[DFT-HSE06] H interstitial at SiO2/4H-SiC interfaces on the two polar faces, 2.0 Å into the amorphous SiO2 from interface 2, the C face, (000-1), of 4H-SiC against SiO2, bonded to 1 O at charge +1, bonded to 1 C at charge -1 (remark: one site in one model; shallow levels aren't counted; its depth differs with its charge): stable charge with the Fermi level at the VBM of 4H-SiC = 1 e, stable charge with the Fermi level at the CBM of 4H-SiC = -1 e